Calculated properties

According to r²SCAN, indium tungstate (In2W3O12) in Pm has an E_f of -2.12 eV/atom.